Calculated properties

formula  space group  functional  result
Na5AuSe12  P21  r2SCAN+rVV10  average Bader volume of Na 10.2 Å3; average Bader volume of Au 22.8 Å3; average Bader volume of Se 32.8 Å3
praseodymium hexaboride  Pm-3m  r2SCAN  D(E_F) 0.10 per eV per atom
YNpAs2  P4/mmm  r2SCAN  reflectance at 450 nm 34 %; reflectance at 550 nm 33 %; reflectance at 633 nm 33 %; reflectance at 650 nm 33 %
CaMoF5  C2/c  r2SCAN+U shifted to the HSE06 gap  direct absorption onset at α = 1 μm⁻¹ 4.88 eV; calculated excess of the optical onset over the energy gap 1.16 eV; direct absorption onset at α = 10 μm⁻¹ 7.94 eV; 589 nm absorption coefficient due to k-conserving transitions 0.00 per μm; ideal solar cell efficiency η (thickness L = 0.5 μm, direct absorption) 0.0 %
YCu5Al7  Imm2  r2SCAN  Y-4d N(E_F) per eV per Y atom 0.55; Cu-3d N(E_F) per eV per Cu atom 0.068; Al-3p N(E_F) per eV per Al atom 0.20
MnNi2Pt3  Cmmm  r2SCAN  formation energy per atom -0.33 eV atom⁻¹
MgHf(SO4)3  R3c  HSE06  calculated minimum direct band gap 6.73 eV; calculated band gap in the presence of spin-orbit coupling 6.67 eV; calculated minimum direct band gap with spin-orbit coupling 6.67 eV
BaSr2Mg3  P4/mmm  r2SCAN  mean Bader effective charge Q_B of Ba 0.90 e; mean Bader effective charge Q_B of Sr 1.13 e; mean Bader effective charge Q_B of Mg -1.05 e
Hg2Cd2ZnSe5  I-4m2  r2SCAN+rVV10  bandgap pressure coefficient α_P 31.5 meV/GPa; calculated ∂E_g/∂(ln V) -1.77 eV; calculated volume deformation potential of the minimum direct band gap -1.77 eV; incompressibility K 56.2 GPa
ZrCoPdZn  F-43m  r2SCAN  reflectance at 450 nm 45 %; reflectance at 550 nm 53 %; reflectance at 633 nm 50 %; reflectance at 650 nm 50 %
Y6NS5  C2/m  r2SCAN  elastic constant C44 81.7 GPa; elastic constant C55 82.9 GPa; elastic constant C66 64.5 GPa; elastic constant C15 -27.5 GPa; elastic constant C25 27.3 GPa; elastic constant C35 0.5 GPa
YZnGa  Imm2  r2SCAN  unscreened plasma energy of the conduction electrons 5.11 eV; minimum unscreened plasma energy over polarizations 4.67 eV; lowest plasmon energy 14.03 eV; localised surface plasmon Q factor (−ε_1/ε_2) for 633 nm light 0.35; solar absorptance α_s (opaque) 45 %; daylight transmission at 10 nm thickness 40 %